[GAM] GaTeSiAs in P3m1, sheet, 2 layers thick (remark: doubtful): electron affinity = 4.35 eV
[hybrid DFT (HSE06)] AcOH(110) surface in F-43m, 10.3 Å slab: surface energy = 0.69 J/m2
[DFT (r2SCAN)] CdI2-type hafnium(IV) sulfide, Ir on the Hf site, on 1 of 9 sublattice sites (remark: doubtful: it includes the strain energy of another functional's geometry): substitution energy = 5.38 eV
[DFT (r2SCAN)] Cu2PS4 in I-42m, As on the P site, on 1 of 8 sublattice sites: lattice constant a = 5.428 Å, lattice constant c = 9.225 Å, mean distance from the doped site to its 4 nearest neighbours = 2.197 Å, change in volume per atom = 0.031 %
[DFT (LDA)] ZrW2MoSe5S3 in Pm (remark: doubtful: it includes the strain energy of another functional's geometry): energy of mixing from ZrW2MoS8 and ZrW2MoSe8 in the Pmm2 structure = 7.839 meV/atom
[DFT (LDA)] MgCdZnTe3(100) surface in Imm2, 8.9 Å slab: ionization energy = 5.59 eV
[hybrid DFT (HSE06)] CrCdO6I in P312 (remark: not the ground state): lattice constant a = 5.095 Å, lattice constant c = 4.865 Å, density = 5.880 g/cm³, mean distance to the nearest neighbour = 1.937 Å, shortest distance between two atoms = 1.875 Å
[MS-PBEl] Ru7Rh2Pt5 in P3m1: density of states within about 0.4 eV of the Fermi level = 1.167 states/eV per atom
[DFT (PBEsol)] BaCaAu2As2 in P-3m1: bulk modulus = 65 GPa
[hybrid DFT (HSE06)] In7AlP6As2 in R3m, neutral Al on the In site (site 7 of 7), 48-atom cell, chemical potentials of the pure elements (remark: doubtful: it includes the strain energy of another functional's geometry): formation energy = -0.70 eV
[r²SCAN+D3(BJ)] Pt2BiSe3 in R-3m, neutral Pt vacancy (6-fold site), 48-atom cell, chemical potentials of the pure elements: formation energy = 1.17 eV
[optB88-vdW] Ca6Pd2Ge in P-62m, (10-10) surface, 13.4 Å film (remark: doubtful: it includes the strain energy of another functional's geometry): surface energy = 0.64 J/m2
[DFT (r2SCAN)] VSn2Se6 in R-3, sheet, 1 layer (remark: not the ground state; doubtful): density of states within about 0.2 eV of the Fermi level = 0.343 states/eV per atom
[hybrid DFT (HSE06)] stannite copper cadmium tin sulphide, Te on the Sn site, on 1 of 4 sublattice sites: computed widest gap near the Fermi level = 1.123 eV, computed gap between filled and empty levels = 1.123 eV; vs measured: undoped Cu2CdSnS4 (stannite, I-42m): band gap = 1.24 eV (300 K, direct, average or recommended value)
[PBEsol+DMFT] Co6NiPd in Pmm2: largest lasting moment of a d shell in the paramagnet = 0.897 μB, largest instantaneous moment of a d shell = 1.651 μB, mass enhancement of the quasiparticles = 2.287
[WC] KAuCl2 in C2/m (remark: doubtful: it includes the strain energy of another functional's geometry): formation energy = -1.06 eV/atom
[SCAN] Al2PAs in Pca2_1 (remark: doubtful: it includes the strain energy of another functional's geometry): formation energy = -0.49 eV/atom
[DFT (r2SCAN)] NbTi5C6 in P2/m, neutral C vacancy (site 2 of 4), 24 atoms per supercell: density of states within about 0.4 eV of the Fermi level = 0.250 states/eV per atom
[DFT (PBEsol)] Zr4NiAg(101) surface in P4/mcc, 6.2 Å slab: work function = 3.63 eV
[mBEEF] ZrPdAg in P6_3/mmc, neutral Ag on the Pd site, 36 atoms per supercell: density of states within about 0.4 eV of the Fermi level = 0.683 states/eV per atom
[DFT (PBEsol)] Ru3IrCu2Al6 in P4/mmm, neutral Ir vacancy, 48 atoms per supercell: density of states within about 0.4 eV of the Fermi level = 0.482 states/eV per atom
[r²SCAN+D3(BJ)-ATM] Mg2Rh in Cmcm, neutral interstitial N atom, 36-atom supercell, Mg-rich conditions (remark: doubtful: it includes the strain energy of another functional's geometry): formation energy = 0.09 eV
[DFT (r2SCAN)] TiFe2Al in Fm-3m, (110) surface, 6.1 Å film (remark: doubtful: the cells may be in different spin or electronic states, so their differences needn't come from the stated change): net magnetic moment = 0.79 μB/atom
[DFT (PBEsol)] TaIr3 in R-3m: elastic constant C33 = 711.2 GPa, elastic constant C44 = 187.6 GPa, Poisson's ratio (Hill average) = 0.249, longitudinal speed of sound in a polycrystal = 5.465 km/s, transverse speed of sound in a polycrystal = 3.160 km/s, elastic Debye temperature = 426.8 K
[DFT (LDA)] Y2AgNi3Ge4 in C222, Zn on the Ge site (site 2 of 3), on 1 of 12 sublattice sites: density of states within about 0.4 eV of the Fermi level = 0.496 states/eV per atom
[hybrid DFT (HSE06)] Sc2Co3Si in P63/mmc: density of states within about 0.4 eV of the Fermi level = 0.404 states/eV per atom
[r²SCAN+SOC] Ti2Te in I4/mmm, Pb on the Ti site, on 1 of 18 sublattice sites (remark: doubtful: it includes the strain energy of another functional's geometry): substitution energy = 2.16 eV
[DFT (r2SCAN)] Hf3GeN2 in P6_3/mmc: density of states within about 0.4 eV of the Fermi level = 0.291 states/eV per atom
[hybrid DFT (HSE06)] SrZnBi2 in I4/mmm, neutral Sr vacancy, 32-atom cell, from the pure elements (remark: doubtful: it includes the strain energy of another functional's geometry): formation energy = 2.98 eV
[hybrid DFT (HSE06)] Mn2CrGeN in I4/mcm, (100) surface, 5.2 Å film: net magnetic moment = 1.72 μB/atom
[DFT (PBEsol)] Ni3In in Pm-3m, Si on the Ni site, on 1 of 24 sublattice sites: density of states within about 0.4 eV of the Fermi level = 1.090 states/eV per atom, largest spin moment on one atom = 0.001 μB
[BEEF-vdW] TaWMoCo9 in R3m, Nb on the Ta site, on 1 of 4 sublattice sites: substitution energy = 0.20 eV